Calculated properties

a slab model of the orthorhombic Pca21 HfO2 (001) surface (free-standing, 8 cation layers) (c as polar axis, positive polar surface functionalized with OH⁻ and negative one with H⁺, areal density 1 per 26 Å² each) was studied in one-shot HSE06 on r2SCAN+rVV10 orbitals and geometries (remark: not checked against measurements; sensitive to the arrangement of H; the k-mesh can miss a band edge), where its EA (bulk band edge, positive polar face) equals 1.47 eV and its EA (bulk band edge, negative polar face) equals 1.18 eV.
Within r2SCAN+rVV10, a slab model of the tetragonal ZrO2 (110) surface (P42/nmc, free-standing, 6 cation layers) (hkl for a 3.6 × 3.6 × 5.2 Å cell, ε_biax = -1.5%, bare) (remark: not checked against measurements; it may have no barrier to the lower form; only metastable; the k-mesh can miss a band edge) is found to have an electron affinity (EA) based on the bulk conduction band edge, averaged over the top and bottom surfaces of 3.67 eV.